{"compound": "Sr8As5Te", "space_group": "I-4", "system": "(100) surface", "method": "r2SCAN+rVV10", "vacuum work function [eV]": 2.02}
{"compound": "Fe6Ga2B", "space_group": "Fm-3m", "system": "(311) surface", "method": "r2SCAN meta-GGA", "vacuum work function [eV]": 4.52}
{"compound": "hexagonal Ti₂SiC(101̄0)", "space_group": "P6₃/mmc, no. 194", "method": "r2SCAN meta-GGA", "vacuum work function [eV]": 4.11}
{"compound": "hexagonal InY₂Se(101̄0)", "space_group": "P6₃/mmc, no. 194", "method": "r2SCAN+rVV10", "vacuum work function [eV]": 2.92}
{"compound": "orthorhombic Ni₃W(100)", "space_group": "Pmmn, no. 59", "system": "spin polarization neglected", "method": "r2SCAN meta-GGA", "vacuum work function [eV]": 5.19}
{"compound": "Heusler GaNbNi₂(111)", "space_group": "Fm3̄m, no. 225", "system": "spin polarization neglected", "method": "r2SCAN meta-GGA", "vacuum work function [eV]": 4.83}
{"compound": "cubic PtTi₆Sb(221)", "space_group": "Pm3̄, no. 200", "method": "GGA-PBEsol", "vacuum work function [eV]": 3.62}
{"compound": "orthorhombic GaFeMn(100)", "space_group": "Pnma, no. 62", "method": "r2SCAN meta-GGA", "vacuum work function [eV]": 4.10}
{"compound": "trigonal Ir₃Si₂(0001)", "space_group": "P3̄m1, no. 164", "method": "DFT-LDA", "vacuum work function [eV]": 5.46}
{"compound": "ScTa2S6", "space_group": "C2/m", "system": "(20-1) surface", "method": "r2SCAN+D4", "vacuum work function [eV]": 5.37}
{"compound": "orthorhombic CoHfSi(101)", "space_group": "Pnma, no. 62", "method": "r2SCAN meta-GGA", "vacuum work function [eV]": 3.62}
{"compound": "orthorhombic Cu₃IrLa₂(110)", "space_group": "Fmmm, no. 69", "method": "r2SCAN meta-GGA", "vacuum work function [eV]": 3.20}
{"compound": "EuYIn", "space_group": "P63/mmc", "system": "(10-13) surface", "method": "r2SCAN meta-GGA", "vacuum work function [eV]": 2.97}
{"compound": "tetragonal MoNb₂(102)", "space_group": "I4/mmm, no. 139", "method": "r2SCAN meta-GGA", "vacuum work function [eV]": 4.17}
{"compound": "Ni5Al6", "space_group": "P-3m1", "system": "(01-14) surface, no spin", "method": "r2SCAN meta-GGA", "vacuum work function [eV]": 4.74}
{"compound": "Y4CdS2", "space_group": "Cmcm", "system": "(130) surface", "method": "r2SCAN+rVV10", "vacuum work function [eV]": 3.25}
{"compound": "rhombohedral Mo₂TaTi₂(202̄5)", "space_group": "R3̄m, no. 166", "method": "r2SCAN meta-GGA", "vacuum work function [eV]": 3.61}
{"compound": "monoclinic Ni₅Co₂(010)", "space_group": "C2/c, no. 15", "method": "r2SCAN meta-GGA", "vacuum work function [eV]": 4.75}
{"compound": "Zr5Sn3C", "space_group": "P63/mcm", "system": "(11-22) surface", "method": "r2SCAN meta-GGA", "vacuum work function [eV]": 3.72}
{"compound": "A15 AuZr₃(211)", "method": "r2SCAN meta-GGA", "vacuum work function [eV]": 3.62}
{"compound": "orthorhombic Ti₂HfN₂(011)", "space_group": "Immm, no. 71", "method": "r2SCAN+rVV10", "vacuum work function [eV]": 3.75}
{"compound": "rhombohedral Al₃PdMg₂(022̄1)", "space_group": "R3̄m, no. 166", "method": "r2SCAN meta-GGA", "vacuum work function [eV]": 4.03}
{"compound": "hexagonal SnRhTb(303̄2)", "space_group": "P6̄2m, no. 189", "method": "r2SCAN meta-GGA", "vacuum work function [eV]": 3.85}
{"compound": "tetragonal Al₂ZnTi(111)", "space_group": "P4/mmm, no. 123", "method": "r2SCAN+rVV10", "vacuum work function [eV]": 4.62}
{"compound": "monoclinic AlInAu₂(100)", "space_group": "P2₁/m, no. 11", "method": "r2SCAN meta-GGA", "vacuum work function [eV]": 4.32}
{"compound": "monoclinic AuLa₂P₂O(203̄)", "space_group": "C2/m, no. 12", "method": "r2SCAN meta-GGA", "vacuum work function [eV]": 3.51}
{"compound": "Cu5Ge", "space_group": "R32", "system": "(01-12) surface", "method": "r2SCAN+rVV10", "vacuum work function [eV]": 4.47}
{"compound": "orthorhombic PbTl₅(131)", "space_group": "Cmmm, no. 65", "method": "r2SCAN meta-GGA", "vacuum work function [eV]": 3.74}
{"compound": "orthorhombic WVTa(103)", "space_group": "Imma, no. 74", "method": "r2SCAN meta-GGA", "vacuum work function [eV]": 4.29}
{"compound": "trigonal HgLa₃O₂(011̄2)", "space_group": "P3̄m1, no. 164", "method": "r2SCAN meta-GGA", "vacuum work function [eV]": 2.29}
{"compound": "L10 PtFe(101)", "space_group": "P4/mmm, no. 123", "method": "r2SCAN meta-GGA", "vacuum work function [eV]": 4.74}
{"compound": "orthorhombic ThGe₂(110)", "space_group": "Cmmm, no. 65", "method": "GGA-PBEsol", "vacuum work function [eV]": 4.27}